First-principles data

Q: What does r²SCAN give for a substitutional P impurity at the Al site (P_Al) in α-Al₂O₃ (net magnetization 1 μB (q = -1), 0 μB (q = -2)) (remark: such barriers missed their lab check, and real ones can be far lower)?
A: The classical activation energy for electron capture at charge -1, from the CC diagram is 0.00 eV, the ΔEb for e⁻ capture (Marcus), initial charge state -1 is 0.00 eV and the Marcus hole-capture barrier, q = -2 is 1.99 eV.